Simulation summary

formula & case & theory & remark & isotropic ¹⁷O hyperfine coupling [MHz] & principal ¹⁷O hyperfine value (smallest in size) [MHz] & principal ¹⁷O hyperfine value (middle in size) [MHz] & principal ¹⁷O hyperfine value (largest in size) [MHz] \\
\hline
InGaZnO$_4$ in the amorphous state & O atom (neighbours Ga at 1.83 Å (which has 4 O), Zn at 1.91 Å (3 O), In at 2.03 Å (3 O); 2.98 Å from the defect) at an O vacancy holding one H (charge 0; as H on metal; the missing O was bonded to 3 In and 1 Zn; nearest metals In at 2.1 Å, Zn at 2.3 Å, In at 2.5 Å, In at 2.8 Å and Ga at 3.0 Å) & LAK on r2SCAN geometries & not checked against measurements; a learned potential made the glass; this form is never the stable one in HSE06 & -37.8 & -25.9 & -26.4 & -61.0 \\